First-principles data

Task: estimate the r2SCAN+rVV10 result for trifluoroacetylacetone (enol) adsorbed on Si(111), with one H on each top Si atom (coverage 0.87 per nm², reacted: C5H6O2F3 (with H from the surface, on Si), 1 O-H bond opened and 1 O-H bond formed) (remark: not checked against measurements; other products may be lower).
Answer: energy change on reactive adsorption of the gas-phase molecule (negative if exothermic) -1.39 eV

Q: What does DFT-PBEsol give for anatase TiO2 with 1 V for Ti and 1 N for O in 16 formula units (lowest arrangement found, stress-free, space group Pm, the ideal anatase cell's axes a ≤ b) (remark: not checked against measurements)?
A: The lattice parameter a is 3.760 Å, the unit-cell dimension b is 3.794 Å, the lattice parameter c is 9.496 Å, the volume per formula unit is 33.86 Å³ and the maximum deviation of the cell angles from 90° is 0.2 °.

Task: estimate the r2SCAN with a full core hole result for an O atom (of a hydroxyl; neighbours Zn at 1.92 Å (which has 4 O), Zn at 2.08 Å (5 O), Zn at 2.09 Å (4 O); H at 1.003 Å; 1.0 Å from the defect) at interstitial H (charge +1; as a hydroxyl; nearest metals Zn at 2.5 Å, Zn at 2.6 Å, Zn at 2.6 Å, Zn at 2.7 Å and Zn at 2.7 Å) in amorphous Ga-Zn oxide (Ga:Zn = 1:5) (1 eV broadening, energy scale calibrated to ZnO's measured peak) (remark: not checked against measurements; a learned potential made the glass; includes a lasting rearrangement of the glass).
Answer: cross section at the 1st of 4 maxima in the O K-edge NEXAFS spectrum 0.77 Mb, σ_peak (O K-edge, 2nd of 4 peaks) 1.52 Mb, O K-edge absorption cross section at the 3rd of 4 peaks 0.55 Mb and O K-edge XAS peak cross-section (peak 4 of 4) 0.52 Mb

Q: What does r2SCAN+rVV10//rev-vdW-DF2 give for atomic Cl adsorbed on Si-terminated MnP-type RhSi(011) (axes b < a < c) precovered with 4.4 PF3 per nm² (surface cell area 1.58 nm²) (remark: the same calculation in rev-vdW-DF2 missed its lab check on clean surfaces)?
A: The adsorbate binding energy (negative = attractive) is -3.47 eV and the change in adsorbate binding energy from the clean surface (positive = weakened, negative = strengthened) is 0.26 eV.

Q: What does DFT (r2SCAN) give for interstitial Ga diffusion in Ta4N5 in I4/m (remark: not checked against measurements; a lower path may be missing)?
A: The energy barrier for migration parallel to [001] is 3.88 eV, the Em (3D), upper bound is 4.55 eV and the highest saddle-point energy along the Ga diffusion path relative to bulk Ga is 7.00 eV.

Task: estimate the ωB97X-D3(BJ) result for gaseous Sc(NMe2)2(OH)⁻ (doublet, anion of: bis(dimethylamido)(hydroxo)scandium).
Answer: Hirshfeld charge on Sc 0.13 e, net charge on each dimethylamido ligand from Hirshfeld population analysis -0.38 e, Hirshfeld charge on the hydroxyl group -0.35 e, Hirshfeld ρs(Sc) 0.87, Hirshfeld spin population per dimethylamido ligand 0.05 and Hirshfeld Nα − Nβ for the hydroxo ligand 0.02

Q: What does optB88-vdW//rev-vdW-DF2 give for the reaction SiH2I2* → SiH2I* + I* on Ru/Si-terminated CsCl-type RuSi(110) precovered with 14.4 Si per nm² (0.97 nm² cell) (remark: the same calculation in rev-vdW-DF2 missed its lab check on clean surfaces' barriers; it binds differently on the clean surface; the clean surface's value is doubtful)?
A: The ΔΔE_TS (covered − clean, each vs. gas phase) is 1.58 eV.

Task: estimate the hybrid DFT (HSE06) result for S on O's site next to Zr on Hf's site in monoclinic HfO2 in P21/c (charge -1, spin 1/2, on the O site with 3 Hf at a mean 2.08 Å, about C1 symmetry, nucleus: Hf with 7 O at 2.05 to 2.25 Å, 3.3 Å from the atom with the most spin) (remark: hardly checked against measurements for such a metal; the isotropic part lacks core polarization).
Answer: isotropic component of the ¹⁷⁷Hf hyperfine tensor 5.78 MHz and ¹⁷⁷Hf anisotropic hyperfine parameter b (A∥ = a + 2b) -0.32 MHz